Simulation summary

densified amorphous SiO2, one He atom, at one cell's bottleneck, in a ring of 10 Si and 10 O atoms, centred 1.9 Å from the nearest atom of the undisturbed glass, closest contact He to O 2.16 Å by rev-vdW-DF2 on r2SCAN+rVV10 geometries (remark: not checked against measurements; the glass is a bond-switching model) → barrier to permeation (highest point of the easiest path through the glass, relative to the free gas) 0.53 eV, barrier to diffusion (highest point of the easiest path through the glass, relative to the lowest site) 0.57 eV